## single In adatom on the Mg(0001) surface
RPBE results
remark: the same calculation in r2SCAN+rVV10 missed its lab check on metal adatoms
adsorption energy from the free atom (negative if bound): -1.653 eV

## a single Sb adatom on Cu(110)
RPBE results
remark: not checked against measurements
adsorption energy from the free atom (negative if bound): -3.374 eV

## single Pd adatom on the Rh(111) surface
PBEsol results
remark: the same calculation in r2SCAN+rVV10 missed its lab check on metal adatoms
adsorption energy from the free atom (negative if bound): -3.717 eV

## single gold adatom on silver (111) subjected to 1.5% in-plane biaxial compression
PBEsol results
remark: the same calculation in r2SCAN+rVV10 missed its lab check on metal adatoms
adsorption energy from the free atom (negative if bound): -2.911 eV

## a single Al adatom on monolayer WSe2 under 3% of biaxial tension
rev-vdW-DF2 results
remark: the same calculation in r2SCAN+rVV10 missed its lab check on metal adatoms
adsorption energy from the free atom (negative if bound): -1.277 eV

## a single Ag adatom on monolayer h-BN
PBEsol results
remark: the same calculation in r2SCAN+rVV10 missed its lab check on metal adatoms
adsorption energy from the free atom (negative if bound): -0.139 eV

## single Rh adatom on the Re(0001) surface
r²SCAN+rVV10 results
remark: this method missed its lab check on metal adatoms
adsorption energy from the free atom (negative if bound): -5.378 eV

## one Nb adatom on a bare (010)-oriented NiSi surface (Pnma cell with its shortest axis along b)
rev-vdW-DF2 results
remark: the same calculation in r2SCAN+rVV10 missed its lab check on metal adatoms; the adatom is only metastable, as it can enter the surface; the thin slab distorts; the surface is metastable, as it has a lower form
adsorption energy from the free atom (negative if bound): -6.998 eV

## a single F adatom on bare RuAl(110)
r²SCAN+rVV10 results
remark: not checked against measurements; the slab's magnetism may be an artefact
adsorption energy from the free atom (negative if bound): -4.596 eV

## single Zn adatom on the Au(111) surface
PBEsol results
remark: the same calculation in r2SCAN+rVV10 missed its lab check on metal adatoms
adsorption energy from the free atom (negative if bound): -1.391 eV

## single C atom adsorbed on monolayer 1T-PtSe2
rev-vdW-DF2 results
remark: not checked against measurements; the adatom is metastable, as it's lower once it enters or rearranges the surface
adsorption energy from the free atom (negative if bound): -3.612 eV

## isolated Co adatom on monolayer WS2 under 3% biaxial tensile strain
HSE06+D3(BJ)//r²SCAN+rVV10 results
remark: the same calculation in r2SCAN+rVV10 missed its lab check on metal adatoms
adsorption energy from the free atom (negative if bound): -1.330 eV

## one yttrium atom adsorbed on the bare (001) face of β-phase Mo2N
r²SCAN+rVV10 results
remark: this method missed its lab check on metal adatoms; the slab's magnetism may be an artefact
adsorption energy from the free atom (negative if bound): -4.813 eV

## single In adatom on the Al(110) surface
r²SCAN+rVV10 results
remark: this method missed its lab check on metal adatoms
adsorption energy from the free atom (negative if bound): -3.079 eV

## lone Ga atom on otherwise adsorbate-free θ-TaN(0001) with Ta as the outermost layer
rev-vdW-DF2 results
remark: the same calculation in r2SCAN+rVV10 missed its lab check on metal adatoms
adsorption energy from the free atom (negative if bound): -3.389 eV

## single Zn atom adsorbed on monolayer 1T-SnS2
HSE06+D3(BJ)//r²SCAN+rVV10 results
remark: the same calculation in r2SCAN+rVV10 missed its lab check on metal adatoms
adsorption energy from the free atom (negative if bound): -1.115 eV